First-principles data

Compound; Space group; System; Theory; Formation enthalpy [eV atom⁻¹]
Hf₂CoNi₃Si₄; P4̄m2; -; PET-OMat-S (machine-learned potential); -0.75
K₂NaBi; P6₃/mmc; -; GGA-PBEsol; -0.40
BiIn₃Te₆; P2₁/m; 2D sheet, layer number N = 1; rVV10; -0.12
Y₃PtPd₂Sn₃; P6̄2m; -; PET-MAD-S 1.6 (machine-learned potential); -1.05